Simulation summary

InGa2As2Bi (P3m1), (11-20) surface, 6.4 Å film | PET-OMAD-S (machine-learned potential) | surface energy σ: 0.38 J m⁻²
Mg3ZnSe4 (R-3m), (11-20) surface, 3.8 Å film | DFT-PBEsol | surface energy σ: 0.34 J m⁻²
HfPdSi (Pnma), (001) face, 3.8 Å thick | DFT-PBEsol | surface energy σ: 2.43 J m⁻²
C₂GeSi₅ (Cm), (010) face, 14.2 Å thick | DFT (LDA) (remark: doubtful: it includes the strain energy of another functional's geometry) | surface energy σ: 1.07 J m⁻²
Pb3HgSeTe3 (Amm2), (010) surface, 6.1 Å film | DFT-PBEsol | surface energy σ: 0.44 J m⁻²
HfMoCN (P3m1), (112̄0) face, 8.9 Å thick | DFT-PBE (remark: doubtful: it includes the strain energy of another functional's geometry) | surface energy σ: 2.60 J m⁻²
In₃Al₂As₅ (Imm2), (100) face, 6.3 Å thick | PBE+D3 (remark: doubtful: it includes the strain energy of another functional's geometry) | surface energy σ: 0.77 J m⁻²
AuAg₃ (P6₃/mmc), (0001) face, 4.8 Å thick | PW91 (remark: doubtful: it includes the strain energy of another functional's geometry) | surface energy σ: 0.87 J m⁻²
Al₄GeO₈ (C2/m), (001) face, 22.7 Å thick | PET-MAD-S 1.6+D3(BJ) (machine-learned potential) | surface energy σ: 1.96 J m⁻²
L12 TaCo3 (Pm-3m), (111) surface, 4.1 Å film | DFT-PBEsol | surface energy σ: 2.98 J m⁻²
L10 NiFe (P4/mmm), (101) surface, 12.3 Å film | DFT (LDA) (remark: doubtful: it includes the strain energy of another functional's geometry) | surface energy σ: 2.94 J m⁻²
FeNiP₄ (P2/m), (110) face, 7.5 Å thick | PET-OMat-S (machine-learned potential) | surface energy σ: 0.86 J m⁻²